Calculated properties

crystal & space group & system & functional & remark & surface energy γ [J m⁻²] & measured \\
\hline
NaCl-type CsI(110) slab & - & 8.3 Å film & PBE & - & 0.14 & - \\
Ge2 Sb2 Te5(010) slab & Cm & 12.2 Å film & MACE-MPA-0 (machine-learned potential) & - & 0.07 & - \\
ordered In$_{0.5}$Al$_{0.5}$N(110) slab & I-42d & 6.6 Å film & LDA & - & 2.10 & - \\
In2 Pt3(0001) slab & P6$_3$/mmc & 13.7 Å film & PET-OMat-S (machine-learned potential) & - & 0.67 & - \\
orthorhombic PtSi & Pnma & (100) surface, 5.6 Å film & PBEsol & - & 1.75 & - \\
alpha-AgGaO2 & R-3m & (11-20) surface, 7.5 Å film & r2SCAN & - & 1.15 & - \\
ordered Ta$_{0.5}$Nb$_{0.5}$N(11-20) slab & P-6m2 & 7.3 Å film & PBEsol & - & 3.32 & - \\
ordered CsO$_3$Br$_{0.5}$Cl$_{0.5}$(010) slab & Cm & 12.8 Å film & PBEsol & - & 0.15 & - \\
GeSc2Se2Te2 & Imm2 & (010) surface, 11.4 Å film & PET-OMat-S (machine-learned potential) & - & 0.14 & - \\
trigonal Te & P3121 & (0001) surface, 9.9 Å film & LDA & - & 0.55 & - \\
β-Si3N4 & P63/m & (0001) surface, 4.4 Å film & AM05 & doubtful: it includes the strain energy of another functional's geometry & 3.05 & Si3N4 (phase not stated): mean surface energy = 1.8 J/m² (powder, clean, not oxidised) \\
Ba2 Bi3(010) slab & Immm & 3.9 Å film & PET-OMat-S (machine-learned potential) & - & 0.44 & - \\
Cu2 Sb1(100) slab & P4/nmm & 10.1 Å film & WC & doubtful: it includes the strain energy of another functional's geometry & 0.96 & - \\
Au2 Sc1(100) slab & I4/mmm & 5.3 Å film & PBE & doubtful: it includes the strain energy of another functional's geometry & 1.79 & - \\
GaAlNAs & P3m1 & (11-20) surface, 7.2 Å film & LDA & doubtful: it includes the strain energy of another functional's geometry & 0.27 & - \\
As1 In3 Sb2(010) slab & Imm2 & 20.3 Å film & PBEsol & - & 0.45 & - \\
ordered Mg$_{0.5}$Zn$_{0.5}$O(11-20) slab & P3m1 & 4.9 Å film & PBEsol & - & 1.28 & - \\
Ga3ScAl2N6 & P31m & (10-10) surface, 9.7 Å film & PBE & doubtful: it includes the strain energy of another functional's geometry & 2.04 & - \\
MgSiO3 & C2/m & (100) surface, 18.8 Å film & SevenNet-0 (machine-learned potential) & - & 0.14 & - \\
Si6 Ta2 V1(001) slab & C222 & 13.0 Å film & PBEsol & - & 2.58 & - \\
O3 Pb2(010) slab & Cmcm & 5.5 Å film & MACE-MPA-0 (machine-learned potential) & - & 0.30 & - \\
TiZnTe4 & P2/m & (100) surface, 17.7 Å film & PET-OMAD-S (machine-learned potential) & - & 0.03 & - \\
ordered Ga$_{0.5}$Al$_{0.5}$(010) slab & Cm & 8.9 Å film & PBEsol & - & 0.90 & - \\
Cu3Au-type Ag$_3$Au(111) slab & - & 7.2 Å film & EAM (force field) & - & 0.94 & - \\
As1 Ga3 P2(100) slab & I-4m2 & 5.8 Å film & PBE & doubtful: it includes the strain energy of another functional's geometry & 0.74 & - \\
hcp Cu & P63/mmc & (0001) surface, 10.6 Å film & PBE+D3(BJ) & - & 2.15 & Cu (Fm-3m): mean surface energy = 1.67 J/m² (near melting point) \\
CaAl2Si2-type BaCd$_2$As$_2$(10-11) slab & P-3m1 & 10.6 Å film & PBEsol & doubtful: it includes the strain energy of another functional's geometry & 0.39 & - \\
Au1 Ca3(010) slab & Pnma & 9.7 Å film & r2SCAN & doubtful: it includes the strain energy of another functional's geometry & 0.52 & - \\
ordered Sn$_{1.5}$Ge$_{0.5}$C(11-20) slab & P3m1 & 7.6 Å film & PBEsol & - & 0.87 & - \\
Au1 Cu1 In2 O4(010) slab & C2/m & 8.3 Å film & PBEsol & - & 0.96 & - \\
fcc Cs(110) slab & - & 13.4 Å film & PBEsol & - & 0.08 & - \\
Al1 K1 Mo2 O8(10-10) slab & P-3m1 & 4.9 Å film & PET-MAD-S 1.6 (machine-learned potential) & - & 2.25 & - \\